Simulation summary

r2SCAN gives chlorine substituting for oxygen in amorphous InGaZnO₄ generated with a cooling rate of 3 K/ps (O site originally coordinated by Ga (1.87 Å), Zn (2.06 Å) and In (2.12 Å)) (remark: a learned potential made the glass; not checked against measurements; one site in one model; in a larger cell the conduction band may take its electrons) an E_c − ε(−/+) of -0.98 eV.